Computed values

RbAlP (space group C2/m) was studied in r2SCAN, where its enthalpy of formation equals -0.58 eV atom⁻¹. ZnBeSi2N4 (space group I-4) was studied in r2SCAN, where its enthalpy of formation equals -1.13 eV atom⁻¹. Within r2SCAN, monoclinic SrCo₃O₆ (space group C2/m, #12) is found to have an enthalpy of formation of -1.74 eV atom⁻¹. Within r2SCAN, triclinic CuV₂O₆ (space group P1̄, #2) is found to have an enthalpy of formation of -2.12 eV atom⁻¹. Within r2SCAN, tetragonal KMn₂N₂ (space group I4/mmm, #139) is found to have an enthalpy of formation of -0.44 eV atom⁻¹. tetragonal ScTi₂Co₃ (space group P4/mmm, #123) (spin polarisation off) was studied in r2SCAN, where its enthalpy of formation equals -0.26 eV atom⁻¹. Within r2SCAN+rVV10, RbK2Ag3Sb2 (space group R-3m) is found to have an enthalpy of formation of -0.41 eV atom⁻¹. Within r2SCAN, ErCrF6 (space group Fm-3m) is found to have an enthalpy of formation of -3.78 eV atom⁻¹.